{"formula": "SrMgCdAs2O8", "sg": "#146", "xc": "SevenNet-l3i5 (machine-learned potential)", "formation energy per atom [eV per atom]": -1.80}
{"formula": "Cd3Zn2S4Te", "sg": "#160", "xc": "AM05", "formation energy per atom [eV per atom]": -0.55}
{"formula": "B5P2As2Sb", "sg": "R3m", "xc": "MACE-MPA-0 (machine-learned potential)", "formation energy per atom [eV per atom]": 0.00}
{"formula": "AlIn3AsSb3", "sg": "#8", "xc": "r²SCAN", "formation energy per atom [eV per atom]": -0.29}
{"formula": "Ba2ErSbO6", "sg": "#225", "xc": "MACE-MPA-0 (machine-learned potential)", "formation energy per atom [eV per atom]": -2.85}
{"formula": "CsAlC2S3O3", "sg": "#1", "xc": "GGA-PBEsol", "formation energy per atom [eV per atom]": -1.09}
{"formula": "Ga4As3P", "sg": "P-43m", "xc": "r²SCAN", "formation energy per atom [eV per atom]": -0.47}
{"formula": "Zr3Ti3Sn2Si", "sg": "#189", "xc": "WC", "formation energy per atom [eV per atom]": -0.67}
{"formula": "V5S4", "sg": "#87", "xc": "GGA-PBEsol", "formation energy per atom [eV per atom]": -1.06}
{"formula": "Sn3Si4", "sg": "#166", "xc": "HSE", "remark": "doubtful: it includes the strain energy of another functional's geometry", "formation energy per atom [eV per atom]": 0.15}
{"formula": "Mg2LiCuV2O8", "sg": "#38", "xc": "MS0", "formation energy per atom [eV per atom]": -2.44}
{"formula": "InAl2", "sg": "#139", "xc": "AM05", "formation energy per atom [eV per atom]": 0.12}
{"formula": "MgZnAl", "sg": "#63", "xc": "HSE", "remark": "doubtful: it includes the strain energy of another functional's geometry", "formation energy per atom [eV per atom]": 0.01}
{"formula": "Ag2CdGeTe4", "sg": "#82", "xc": "HSE", "formation energy per atom [eV per atom]": -0.27}
{"formula": "InGa4AlSb6", "sg": "#156", "xc": "GGA-PBEsol", "formation energy per atom [eV per atom]": -0.10}
{"formula": "TiRuW2N4", "sg": "Amm2", "xc": "r²SCAN", "formation energy per atom [eV per atom]": -0.56}
{"formula": "NiPtAl2", "sg": "#225", "xc": "DFT-LDA", "formation energy per atom [eV per atom]": -0.83}
{"formula": "La5ScIn2N2", "sg": "#139", "xc": "r²SCAN", "formation energy per atom [eV per atom]": -1.04}
{"formula": "BaSr3Al8", "sg": "P3m1", "xc": "r²SCAN", "formation energy per atom [eV per atom]": -0.25}
{"formula": "ordered AlSb0.2As0.8", "sg": "#71", "xc": "HSE", "formation energy per atom [eV per atom]": -0.21}
{"formula": "Cr4PdGaS8", "sg": "#216", "xc": "DFT-LDA", "remark": "doubtful: it includes the strain energy of another functional's geometry", "formation energy per atom [eV per atom]": -0.64}
{"formula": "nickel monosilicide", "sg": "#71", "measured": "NiSi (Pnma): formation enthalpy = -20.6 kcal/mol (298 K)", "xc": "GGA-PBEsol", "formation energy per atom [eV per atom]": -0.42}
{"formula": "ZnHfSiO5", "sg": "#15", "xc": "SevenNet-0+D3(BJ) (machine-learned potential)", "formation energy per atom [eV per atom]": -2.77}
{"formula": "La2SbTe", "sg": "#160", "xc": "HSE", "formation energy per atom [eV per atom]": -1.64}